r²SCAN predicts that a Ga atom (bonded to 4 O; 3.47 Å from the defect) at an O vacancy (charge +2; the missing O was bonded to 2 In and 1 Ga; nearest metals Ga at 1.9 Å, In at 2.4 Å, In at 2.6 Å, Ga at 3.5 Å and Ga at 3.5 Å) in a-InGaZnO4 obtained at a quenching rate of 270 K ps⁻¹ (remark: such values missed their lab check; a learned potential made the glass; the sign means little, as η is near 1) has a ⁷¹Ga quadrupolar coupling constant C_Q of 16.4 MHz and a η (EFG) of 0.91.